Computed values

An ordered monolayer of the phosphonic acid C12H11O3P (R-PO(OH)2 → RPO3H* + ½ H2, R = biphenyl-4-yl) on bare Al(111) (3.63 molecules per nm², 1 per cell) was studied in r²SCAN+rVV10 on rev-vdW-DF2 geometries (remark: not checked against measurements), where its work function of the bare surface equals 4.17 eV. An ordered monolayer of the amine C12H27N (R-NH2 → RNH2*, R = dodecyl) on clean Ti(0001) (4.49 molecules per nm², 1 per cell) was studied in BEEF-vdW on rev-vdW-DF2 geometries (remark: not checked against measurements; r2SCAN+rVV10's magnetism here may be an artefact), where its work function of the bare surface equals 4.54 eV. An ordered monolayer of the thiol C18H38S (R-SH → RS* + ½ H2, R = octadecyl) on bare tetragonal W2N(001), of the β-Mo2N type (5.46 molecules per nm², 1 per cell) was studied in r²SCAN+rVV10 on rev-vdW-DF2 geometries (remark: not checked against measurements), where its work function of the bare surface equals 3.92 eV. An ordered monolayer of the amine C8H19N (R-NH2 → RNH2*, R = octyl) on clean (110) facet of RuO2 (2.55 molecules per nm², 1 per cell) was studied in rev-vdW-DF2 (remark: not checked against measurements; r2SCAN+rVV10's magnetism here may be an artefact), where its work function of the bare surface equals 5.68 eV. An ordered monolayer of the thiol C18H38S (R-SH → RS* + ½ H2, R = octadecyl) on bare WC(0001), ending in W (4.55 molecules per nm², 1 per cell) was studied in optB88-vdW on rev-vdW-DF2 geometries (remark: not checked against measurements; noisy by about 0.05 eV), where its work function of the bare surface equals 5.07 eV.